Computed values

Compound, Functional, Remark, Result
an O vacancy holding two H in amorphous In-Zn oxide (In:Zn = 1:3), HSE, a learned potential made the glass; not checked against measurements, "standard deviation over sites of the reaction energy per H for filling the vacancy from H2 gas, charge state 0 empty and 0 filled, Fermi level at the CBM 0.24 eV; standard deviation over sites of the reaction energy per H for filling the vacancy from H2 gas, charge state +2 empty and 0 filled, Fermi level at the CBM 0.34 eV"
one hydrogen atom at an oxygen vacancy site in a-InGaZnO4 (cooling rate of 270 K/ps), DD-PBE0, a learned potential made the glass; not checked against measurements, "standard deviation over sites of the reaction energy per H for filling the vacancy from H2 gas, charge state 0 empty and +1 filled, Fermi level at the CBM 0.30 eV; standard deviation over sites of the reaction energy per H for filling the vacancy from H2 gas, charge state +2 empty and +1 filled, Fermi level at the CBM 0.52 eV"
an O vacancy holding one H in amorphous In-Ga-Zn oxide (In:Ga:Zn = 1:3:2), HISS, a learned potential made the glass; not checked against measurements, "standard deviation over sites of the reaction energy per H for filling the vacancy from H2 gas, charge state 0 empty and +1 filled, Fermi level at the CBM 0.56 eV; standard deviation over sites of the reaction energy per H for filling the vacancy from H2 gas, charge state +2 empty and +1 filled, Fermi level at the CBM 0.62 eV"